Within GGA-PBE, an anti-CdI2-type Ta2C(10-10) slab (t_film = 13.5 Å) is found to have an avg. NN distance rNN of 2.168 angstrom, a z_max − z_min of the slab's atomic positions of 12.18 angstrom and a minimum distance between any two atoms of 2.106 angstrom. Within r²SCAN, a cubic Rb2SiF6(110) slab (Fm-3m, #225) (t_film = 6.1 Å) is found to have an avg. NN distance rNN of 1.956 angstrom, a z_max − z_min of the slab's atomic positions of 5.083 angstrom and a minimum distance between any two atoms of 1.681 angstrom.